amorphous InGaZnO4, O atom (bonded to 2 In and 2 Ga; to 3 In and 2 Ga without the defect; 3.65 Å from the defect) at interstitial H (charge -1; as a hydroxyl; nearest metals Ga at 2.3 Å, In at 2.4 Å, Ga at 2.4 Å, Ga at 2.6 Å and In at 3.0 Å)
functional: r2SCAN
remark: not checked against measurements; a learned potential made the glass; metals trap two of the electrons, and in HSE06 such forms are almost never as stable as charge +1; includes a lasting rearrangement of the glass; without the cell's charged background, about 0.2 eV higher per unit of positive charge; with the core hole its sign may differ
initial-state O 1s core-level shift (CLS) from the mean O binding energy in the defect-free film: 0.22 eV
initial-state O 1s core-level shift (CLS) from the same atom's binding energy in the pristine structure: -0.23 eV